Calculated properties

1. a-GaZnO (Ga:Zn = 1:5), O atom (bonded to 4 Zn; 2.77 Å from the defect) at an O vacancy holding two H (charge +2; as one H on metal and a hydroxyl; the missing O was bonded to 4 Zn; nearest metals Zn at 1.9 Å, Zn at 2.0 Å, Zn at 2.4 Å, Zn at 2.7 Å and Zn at 3.5 Å): r2SCAN (remark: such values missed their lab check; a learned potential made the glass) ¹⁷O NMR quadrupolar coupling parameter C_Q 4.26 MHz, asymmetry parameter of the nuclear quadrupole interaction 0.42
2. HfZrO4 (Pc), Au on Hf's site, net spin 0 μB at charge +1 and 1 μB at charge 0: r²SCAN + one-dimensional multiphonon theory with HSE06 coupling (remark: the host also self-traps holes; near or past the s-wave limit, so it only shows fast capture; such values missed their lab check badly, and real capture can be far faster) direct MPE hole capture cross section at 300 K (initial charge 0) 1.1e-14 cm²
3. β-Ga2O3, potassium dopant on a gallium site (K_Ga), charge +2, spin 2, on the Ga site with 4 O at a mean 1.84 Å, about C1 symmetry, nucleus: O with 2 Ga at 1.85 to 1.87 Å and 1 K at 2.29 Å, 3.77 Å from the atom with the most spin: PBEsol on HSE06 geometries (remark: a lower, rearranged state exists; the ground state is unsure; the sign means little, as η is near 1) e²qQ/h for ¹⁷O 7.80 MHz
4. process AlCl(NiPr2)(g) + e⁻ → Al(NiPr2)(g) + Cl⁺(g) + 2e⁻: CCSD(T)//ωB97X-D3(BJ) (remark: not checked against measurements) thermochemical threshold E_th(0 K) 16.19 eV
5. gaseous Ge(O)H2, name: dihydridooxogermanium: G0W0@ωB97X-D3(BJ)//ωB97X-D3(BJ) (remark: not checked against measurements) E_B of occupied level 6 (numbered from the HOMO, degenerate levels grouped) 28.0 eV
6. Al2O3 (amorphous, bare surface), surface Al atom (bonded to 4 O; 2.4 Å below the adsorbate-free surface's top heavy atom) beside intact adsorbed ZnEt2, coverage 0.90 per nm²: r²SCAN ΔSCF on r²SCAN+rVV10 geometries (remark: its lab check passed, but had no case like this; one small patch, and a learned potential made the glass; at best metastable, as a reacted form is lower; a bond of the surface opens) Al 2p3/2 core-level shift with respect to the substrate line 0.15 eV, initial-state component of the Al 2p3/2 binding energy shift with respect to the substrate line 0.14 eV, Al 2p3/2 XPS shift due to final-state effects, measured from the substrate's own peak 0.01 eV
7. SrZrO3 perovskite (2 Nd_Sr + 1 Sr vacancy per 8 f.u.), lowest arrangement found, stress-free, space group Pm, pseudocubic axes a ≤ b ≤ c, single domain at 0 K and fixed strain: r²SCAN+rVV10 with PBEsol's Born charges and ε∞ (remark: not checked against measurements) differential permittivity along a averaged over fields from −1 to +1 MV/cm 31.6, P_ind at 1 MV/cm along the less polarizable of +a and −a 2.69 μC/cm², energy storage density at 1 MV/cm along the a axis, in the stiffer sense 1.36 J/cm³, induced polarization along the a axis at 1 MV/cm for the softer field polarity 2.72 μC/cm², capacitive energy density at an a-axis electric field of 1 MV/cm with the softer polarity 1.36 J/cm³
8. C_Si near the 4H-SiC(1-100)/SiO2 interface, 0.3 Å into the 4H-SiC from interface 2, at a site bonded to 3 C + 1 O, Fermi level at the VBM of 4H-SiC, against graphite and Si: r2SCAN (remark: one site in one model; not checked against measurements) ΔH_f (q = +1) 5.35 eV, ΔH_f (q = 0) 5.28 eV, ΔH_f (q = -1) 8.24 eV, ΔH_f (q = -2) 11.37 eV
9. α-quartz SiO2(0001) with a silanol number of 9.7 OH/nm² (all geminal), etch step (*O)SiCl3 + HCl(g) → *OH + SiCl4(g) (HCl breaking the last Si-O back bond; once the site has reacted with 1 HCl), 1.44 nm² cell: HSE06-D3(BJ)//r²SCAN+rVV10 with a ωB97M-V cluster correction (remark: r2SCAN+rVV10 missed its lab check on barriers; a higher saddle may lie on the way) E_a (from the adsorbed state) 2.39 eV, relative TS energy (separated reactants = 0) 2.05 eV, reverse activation energy relative to the adsorbed products 2.50 eV
10. AsH3 adsorbed on bare β-Si3N4(0001), coverage 0.67 per nm², intact: RPBE-D3//r²SCAN+rVV10 (remark: not checked against measurements; the surface is metastable, as it has a lower form; at best metastable, as a reacted form is lower in r2SCAN+rVV10) adsorption energy (negative if bound) -1.36 eV
11. clean Rh(111), I atom (bonded to Ti, and to 2 Rh of the surface) of intact adsorbed TiI4, coverage 1.01 per nm²: r²SCAN ΔSCF on r²SCAN+rVV10 geometries (remark: not checked against measurements; partly dissociated, with a bond stretched by over 18%; at best metastable, as a reacted form is lower) core-level I 3d5/2 binding-energy shift (relative to I bonded to Ti in gaseous titanium tetraiodide, after adding the adsorbate-free surface's work function) -1.19 eV, initial-state part of the I 3d5/2 shift (relative to I bonded to Ti in gaseous titanium tetraiodide, after adding the adsorbate-free surface's work function) 1.22 eV, final-state (screening) part of the I 3d5/2 shift (relative to I bonded to Ti in gaseous titanium tetraiodide, after adding the adsorbate-free surface's work function) -2.41 eV
12. B diffusion along the coincidence interface of Rh(111) with N-terminated WC-type TaN(0001), matched at 16:13 surface cells, rotated by 13.9°, TaN strained by 1.5% and 1.5%: RPBE (remark: the same calculation in r2SCAN missed its lab check; an idealized interface) relative stability of substitutional B (energy above the lowest-energy B state there) 0.00 eV, E(B_i) − E(most stable B state there) 0.07 eV